Calculated properties

r²SCAN+rVV10 predicts that the reaction AsH2* + H* → AsH* + H2(g) (elimination from an adsorbed fragment; the group's H leaves with the other site's H) at two bonded surface atoms (Ga-AsH2 and Sb-H) on otherwise clean (110)-oriented GaSb surface (lateral cell area of 1.58 nm²) has a net charge of the reacting Sb atom from Bader analysis of the transition state of -0.24 e and a net charge of the reacting As atom from Bader analysis of the transition state of 0.12 e.